Calculated properties

Zr3PdAl3Ge2 [P-62m] was studied in r²SCAN, where its modulus of hydrostatic compression equals 131 GPa.

Within r²SCAN, orthorhombic MoRh2Al8 intermetallic [Immm, #71] is found to have a saturation magnetic polarisation Js of 0.038 T and an electron spin polarisation at εF of 29 %.